DFT results

Q: What does GAM give for monoclinic ZnCsBr3 (C2/m) (remark: doubtful: it includes the strain energy of another functional's geometry)?
A: The ΔE_f is -1.35 eV per atom.

Task: estimate the LDA result for an atomically thin sheet of InSbSe3.
Answer: ionization potential (IP) 5.38 eV

Task: estimate the HSE06 result for a Hf atom occupying a Nb lattice site (Hf_Nb) in tetragonal IrNbSr (P4/nmm) (site fraction 1/8).
Answer: substitution energy -0.65 eV

Q: What does LDA give for a neutral Ca interstitial in Ca4Sn3GeN8 (R-3m) (32-atom cell, from the pure elements) (remark: doubtful: it includes the strain energy of another functional's geometry)?
A: The E_form is 4.40 eV.

Q: What does PET-OMat-S (machine-learned potential) give for Sc2AsSb (P4/mmm)?
A: The V/N is 23.2 A^3/atom.

In experiments on Fe0.5Ni0.5 (alloy, Fm-3m), the ordered moment is 2.54 μB (single crystal, for Fe, 300 K, disordered, neutron scattering).
Task: estimate the BEEF-vdW result for L10 FeNi.
Answer: density of states N(E) averaged over approximately E_F ± 0.4 eV 0.754 states/eV per atom, spin polarisation in the vicinity of the Fermi level -47.66 % and maximum local spin moment 2.655 μB

Q: What does PBEsol give for a Si atom occupying an Al lattice site (Si_Al) in cubic SnAlV6 (Pm-3) (site fraction 1/4)?
A: The density of states N(E) averaged over approximately E_F ± 0.4 eV is 1.326 states/eV per atom.

Task: estimate the HSE12 result for a (11-20)-cut slab of IrCuS2 (thickness ≈ 14 Å, indices referred to the ordered cell, Rh substituted for the outermost Ir).
Answer: theoretical band gap 1.37 eV

Q: What does TM give for Ba4BiSe2 (I41/amd)?
A: The density of states N(E) averaged over approximately E_F ± 0.4 eV is 0.663 states/eV per atom.

Q: What does HSE06 give for tetragonal ordered Hf0.5Zr2.5In2 (110) (P4/mmm) (8.8 Å thick layer) (remark: doubtful: it includes the strain energy of another functional's geometry)?
A: The E_surf is 1.51 J/m^2.

Q: What does HSE06 give for a neutral O interstitial defect (O_i) in trigonal NbTaHfC3 (P3m1) (48-atom host supercell, chemical potentials taken from the elemental phases) (remark: doubtful: it includes the strain energy of another functional's geometry)?
A: The E_form is 0.85 eV.

Q: What does MVS give for monoclinic In3P2As (Cc)?
A: The theoretical band gap is 1.67 eV.

Q: What does r²SCAN give for an Al atom occupying a Ge lattice site (Al_Ge) (site 1 of 2) in trigonal Ti2Ge (P31m) (site fraction 1/9)?
A: The substitution energy is 1.66 eV.

Task: estimate the PBEsol+DMFT result for tetragonal MnCaAsH (P4/nmm).
Answer: largest lasting magnetic moment of any d shell in the paramagnetic regime 2.212 μB and maximum instantaneous local moment of a d shell 2.796 μB

Task: estimate the AK13 result for Ag2Zn4AlGaO8 (Amm2) (remark: doubtful).
Answer: direction-averaged hole mass m_h (harmonic mean) 3.363 m₀

Task: estimate the PET-OMat-S (machine-learned potential) result for neutral antisite Cu on the Ge sublattice (Cu_Ge) (site 1 of 3) in tetragonal AlCu3Ca2Ge4 (P-4m2) (30-atom host supercell, chemical potentials taken from the elemental phases).
Answer: E_form 0.30 eV